DFT results

Crystal, Symmetry, Functional, Remark, Result
SiSe2, "I-4, No. 82", DFT-r2SCAN, -, incompressibility 6 GPa
Cu2Ge, "P-62m, No. 189", "r²SCAN, for the best-conducting or the mean polarisation", above a zero of ε1 at 3.10 eV that is too damped to count, Epl of the lowest plasmon mode (best-conducting or average polarization) 16.03 eV